DFT results

PBEsol run on Ti₂NbSi₆ (titanium niobium silicide) (#21) (remark: without LO-TO splitting) finished: maximum zone-center phonon frequency (no LO-TO splitting) = 403 cm⁻¹
r2SCAN run on Rh₂CoSe₆ (rhodium cobalt selenide), (100) thin film, approximately 9 Å thick, indexed in the ordered unit cell, with Te on the outermost Se sites finished: work function Φ = 4.61 eV
r2SCAN+D3(BJ) run on SnSTe (#14) finished: theoretical density = 4.617 g/cm^3, average nearest-neighbor distance ⟨dNN⟩ = 2.540 Å, cell parameter along the b axis = 8.101 Å, c-axis length = 7.208 Å, β (conventional cell) = 112.3 deg, mean bond length at the Sn site for 2-fold coordination = 2.439 Å
r2SCAN+D3(BJ)-ATM run on MgCu2SiS4 (Pmn21), In substituting for Si, 1 in 4 finished: substitutional energy = 0.95 eV
MACE-MPA-0 (machine-learned potential) run on 3R-ScAgO₂, (112̄0)-oriented surface, 6.4-Å-thick slab finished: surface energy γ = 0.88 J m-2
r2SCAN run on stannite-type Cu₂HgSnSe₄, Re-for-Cu substitution (Re_Cu), 1 in every 8 substituted finished: calculated energy separation between the highest filled and lowest empty states = 0.000 eV
r2SCAN-L run on W₂TiMoTe₈ (tungsten titanium molybdenum telluride) (#187), neutral Mo antisite on the Te site (Mo_Te) (site 2 of 4), 36 atoms per supercell finished: near-Fermi-level density of states (DOS, window half-width ≈ 0.4 eV) = 0.317 states/eV per atom
PBEsol run on Ca₃Cu₂Mn₂Sb₄ (calcium copper manganese antimonide) (#164), neutral Ca monovacancy (V_Ca) (9-fold site), 33-atom supercell, elemental reference states finished: ΔEf = 3.04 eV
HSE06 run on Pt-Al compound Pt₃Al₂ (#194), (101̄1)-oriented surface, 8.8-Å-thick slab (remark: doubtful: it includes the strain energy of another functional's geometry) finished: surface energy γ = 1.70 J m-2
HSE06 run on Ta-Ni-Al compound TaNiAl₂, (110) thin film, approximately 8 Å thick, indexed in the ordered unit cell, with Ge on the outermost Al sites (remark: doubtful) finished: work function Φ = 4.23 eV
PET-OMAD-S+D3(BJ) (machine-learned potential) run on Ti4Ru6Bi2SbAs (Cm) finished: Hill shear modulus = 80.30 GPa, E_Hill = 210.7 GPa, highest Γ-point phonon frequency of the simulation cell = 297.9 cm⁻¹, energy relative to the composition-weighted average of Ti₂Ru₃BiSb and Ti₂Ru₃BiAs in their R3m forms = 3.967 meV atom⁻¹, VRH Poisson's ratio = 0.312, isotropic aggregate VP = 5.309 km/s
LDA run on Cs₂InBiI₆ (cesium indium bismuth iodide) (#225) finished: enthalpy of formation = -1.20 eV/atom
PBEsol run on SrIn₂P₂ (strontium indium phosphide) (#166) (remark: doubtful: the gap is so narrow that the bands may be inverted) finished: hole effective mass (harmonic mean over directions) = 0.068 m0
PET-OMat-S (machine-learned potential) run on Cd2GeAs4 (Pnma), Pb substituting for Cd, 1 in 8 finished: substitutional energy = 0.61 eV
r2SCAN run on Ag3PSe4 (I-42m) finished: lattice parameter a = 5.963 Å, c-axis length = 11.30 Å
optB88-vdW run on ordered Mg₄.₅Cd₀.₅Au₃ (#162), distant pair (remark: doubtful: it includes the strain energy of another functional's geometry) finished: energy of the pair relative to the two isolated defects = -0.014 eV
HSE06 run on Cu3Au-type VIr₃, Sn-for-vanadium substitution (Sn_V), 1 in every 8 substituted finished: near-Fermi-level density of states (DOS, window half-width ≈ 0.4 eV) = 0.342 states/eV per atom
PBEsol run on V-W compound V₂W (#194) finished: elastic stiffness coefficient c33 = 359.8 GPa, elastic stiffness coefficient c44 = 100.5 GPa, VRH Poisson's ratio = 0.322, isotropic aggregate VP = 5.800 km/s, polycrystalline transverse sound velocity = 2.974 km/s, Debye temperature (elastic) = 413.0 K
PBEsol run on A15 V3Au (Pm-3n), Hf substituting for V, 1 in 24 finished: substitutional energy = -0.05 eV
r2SCAN run on ordered Sn₀.₅Ge₀.₀₆₂₅Si₀.₄₃₇₅ (#81), neutral Sn monovacancy (V_Sn) (site 4 of 4), 32 atoms per supercell finished: average outward relaxation of the first-neighbor shell around the defect = -0.490 Å, largest displacement of a host atom = 0.507 Å
r2SCAN run on Pt-Cu compound PtCu₆ (#148), neutral O interstitial (Oᵢ), 28 atoms per supercell finished: largest displacement of a host atom = 0.170 Å
r2SCAN run on Pt₄Pd₃Sb (platinum palladium antimonide) (#139) finished: lattice parameter a = 4.014 Å, c-axis length = 15.60 Å, theoretical density = 16.15 g/cm^3, average nearest-neighbor distance ⟨dNN⟩ = 2.784 Å, separation of the closest pair of atoms = 2.777 Å
vdW-DF-cx run on Ti₅GeSi₂ (#69) finished: near-Fermi-level density of states (DOS, window half-width ≈ 0.4 eV) = 1.031 states/eV per atom
MS-B86bl run on La₆BiSb₃Te₂ (#2) finished: near-Fermi-level density of states (DOS, window half-width ≈ 0.4 eV) = 0.376 states/eV per atom